Simulation summary

Ru2Ba3O7 (space group I4/mmm) by r2SCAN+U → ρ_calc 6.98 g cm⁻³, energy above the lowest-energy combination of other phases 22 meV atom⁻¹, DOS at EF 0.17 per eV per atom
PbNiCe (space group F-43m) by DFT-r2SCAN → incompressibility 88 GPa
Zn3MgSe4 (space group I-42m) by r2SCAN+rVV10 → crystal elongation from the Wulff construction 1, equilibrium morphology flatness 1.02, fractional area of the dominant set of symmetry-equivalent faces on the Wulff polyhedron 66 %, area-weighted mean surface energy from the Wulff construction 0.56 J m⁻², E_f of a 5 nm nanoparticle -0.863 eV per atom, sphericity of the Wulff shape 0.909
Al2Ca5Si3O14(0 0 1) slab (space group P1) by DFT-r2SCAN → surface energy per unit area 1.16 J m⁻²